| Formula | Case | Method | Remark | Result |
|---|---|---|---|---|
| clean silicon (001) 2×1 surface with SB steps of the rebonded type | reaction AsH2C(CH3)3(g) → AsHC(CH3)3* + H* (dissociative adsorption) at the two atoms of the upper terrace's last dimer (bare Si and bare Si), 4.73 nm² cell | transition-state theory on rev-vdW-DF2//r2SCAN+rVV10 | r2SCAN+rVV10 missed its lab check on barriers; a bare dimer is flat rather than buckled in some state; other bonds change too; the steps were kept buckled, though a level form with spins is lower in some methods | base-10 logarithm of the rate constant (s⁻¹) at 400 °C, with the adsorbed state as the initial state 7.4; base-10 logarithm of the rate constant (s⁻¹) at 600 °C, with the adsorbed state as the initial state 8.6; base-10 logarithm of the rate constant (s⁻¹) at 800 °C, with the adsorbed state as the initial state 9.4; base-10 logarithm of the rate constant (s⁻¹) at 1000 °C, with the adsorbed state as the initial state 9.9 |
| hydroxylated (101) surface of α-cristobalite SiO2, 4.9 OH nm⁻², all single silanols | reaction La-O-H* + HfCl4 → La-O-HfCl3* + HCl (next cycle's ligand exchange; following O-H* + LaCp3 → O-La(C5H5)2* + CpH and then O-La(C5H5)2* + H2O → O-La(C5H5)(OH)* + CpH and then O-La(C5H5)(OH)* + H2O → O-La(OH)2* + CpH; the grafted La is bonded to two O and two OH of the surface), 1.63 nm² cell | transition-state theory on ωB97M-V//r2SCAN+rVV10 | r2SCAN+rVV10 missed its lab check on barriers; a higher saddle may lie on the way; a lower path may exist; other bonds change too; the products lie above the transition state; the reference surface relaxed to a lower form | base-10 logarithm of the rate constant (s⁻¹) at 100 °C, with the adsorbed state as the initial state -13.8; base-10 logarithm of the rate constant (s⁻¹) at 200 °C, with the adsorbed state as the initial state -8.0; base-10 logarithm of the rate constant (s⁻¹) at 300 °C, with the adsorbed state as the initial state -4.3; base-10 logarithm of the rate constant (s⁻¹) at 400 °C, with the adsorbed state as the initial state -1.7 |